compound  symmetry  case  method  remark  mean ε_trans [%]
ordered W0.25Mo0.75N  P-3m1, #164  -2% uniaxial strain along [1-100]  DFT (LDA)  -  0.524
FeCo9  P-6m2  +1.5% uniaxial strain along [1-100]  DFT-PBE  -  -0.464
wurtzite GaAs  P63mc, #186  -0.75% uniaxial strain along [11-20]  DFT (LDA)  -  0.180
Pd5B  I4/mmm, #139  +1.2% uniaxial strain along [110]  DFT-PBE  -  -0.377
YSc2InN4  I-4m2, #119  -1% uniaxial strain along [110]  DFT-PBEsol  -  0.223
FePd2PtNi4  P4mm, #99  +1.5% uniaxial strain along [001]  DFT-PBE  -  -0.573
ordered W0.8Mo0.2N  P-6m2, #187  +1% uniaxial strain along [0001]  DFT-PBEsol  -  -0.297
ZnO  -  -1.6% uniaxial strain along [1-100]  DFT-PBE  -  0.557
Sc2In3Al2N7  R3m  +1% uniaxial strain along [0001]  DFT-r2SCAN  -  -0.173
NiAs-type SnCu  P63/mmc  +2.25% uniaxial strain along [0001]  DFT-PBE  -  -0.507
stannite Cu2HgSiTe4  -  +0.75% uniaxial strain along [110]  DFT-r2SCAN  -  -0.229
CdSnS2  R3m, #160  -1.5% uniaxial strain along [1-100]  PBE+D3(BJ)  -  0.548
ordered AlP0.5As0.5  P3m1, #156  +0.5% uniaxial strain along [11-20]  DFT (LDA)  -  -0.133
HfZr3O8  P-4m2  -2% uniaxial strain along [001]  DFT-PBE  -  0.203
In3Ga2AlN6  P3m1  -1.5% uniaxial strain along [11-20]  DFT-PBEsol  -  0.409
Pt3Cu  Pmmm, #47  +2.4% uniaxial strain along [001]  DFT-PBE  doubtful  -0.972
PdNiIn3  P3m1, #156  +1.5% uniaxial strain along [11-20]  DFT-PBEsol  -  -0.466
Hf3ZrCN3  R3m, #160  -1% uniaxial strain along [0001]  DFT-PBE  -  0.261
Nd2CuO4  I4/mmm, #139  -1.5% uniaxial strain along [001]  DFT (LDA)  -  0.266
Co2Pd2SiGe  P3m1  -2.25% uniaxial strain along [0001]  DFT-PBEsol  -  0.671
La3Ti2N3O4  I-4m2  +1% uniaxial strain along [110]  DFT-PBE  -  -0.275
Na2Pd3Ni3Ge4  P6/mmm, #191  +0.5% uniaxial strain along [0001]  DFT-PBE  -  -0.221
CsErSe4  P4/nbm, #125  +1.6% uniaxial strain along [001]  DFT-PBEsol  not the ground state  -0.269
IrAl3  R-3m, #166  -1.6% uniaxial strain along [1-100]  DFT-r2SCAN  -  0.334